DFT results

Ca1 Hf1 Ir2 Ti1 (space group I-4m2, tetragonal) was studied in r2SCAN meta-GGA, where its nearest neighbours (Ir–Ir) equals 2.59 Å, its nearest neighbours (Hf–Ir) equals 2.61 Å, its nearest neighbours (Ti–Ir) equals 2.61 Å and its nearest neighbours (Ca–Ir) equals 3.33 Å.

Within r2SCAN meta-GGA, Ge3 Pt1 Sr1 (space group I4mm, tetragonal) is found to have a volume of 21 Å³ per atom.

Within r2SCAN meta-GGA, Al3 Ge1 Sr2 (space group R-3m, rhombohedral) is found to have a width of hyperbolic range of 0.00 eV and a mean interband ε2 from 800 to 2500 nm of 43.

Within r2SCAN meta-GGA, Sc7Pd2Te2 (space group Imm2) is found to have a magnetic moment of 0.1 μB per atom.

Co3 Rh1 Te8 (space group C2/m, monoclinic) was studied in r²SCAN+rVV10, where its magnetic moment equals 0.0 μB per atom.

Eu2(C4O4)2(C2O4)·4H2O (space group P21/c, monoclinic) was studied in HSE06 hybrid DFT, where its calculated least direct gap equals 1.57 eV.

Within r2SCAN meta-GGA, Co1 Ir9 Ti2 (space group P4/mmm, tetragonal) is found to have a formation energy of -0.5 eV per atom.

GeCl2 (space group C2/c) was studied in r²SCAN+rVV10, where its electron mass (along a) equals 0.49 m_e, its electron mass (along b) equals 0.73 m_e and its electron mass (normal to the ab plane) equals 0.93 m_e.

Within HSE06 hybrid DFT, ordered KBr0.2Cl0.8 (space group R-3m, rhombohedral) is found to have a calculated band gap of 5.9 eV.

Ba2As (space group I4/mmm) was studied in r²SCAN+rVV10 (remark: metallic, and in good metals electrons carry most of the heat), where its bulk over shear modulus equals 1.69, its longitudinal sound speed equals 3.16 km/s, its transverse sound speed equals 1.82 km/s, its mean sound speed equals 2.02 km/s, its Debye temperature equals 180 K and its minimum lattice thermal conductivity equals 0.34 W/(m K).

Within r2SCAN meta-GGA, B1 Ca1 Pd1 Pt2 (space group P4/mmm, tetragonal) is found to have a mean Bader basin volume (Ca) of 11.9 Å³, a mean Bader basin volume (Pd) of 18.4 Å³, a mean Bader basin volume (Pt) of 20.9 Å³ and a mean Bader basin volume (B) of 6.3 Å³.

Co3 Fe5 (space group P4/mmm, tetragonal) was studied in r2SCAN meta-GGA, where its interband ε2 (3 eV) equals 18 and its interband ε2 (5 eV) equals 5.2.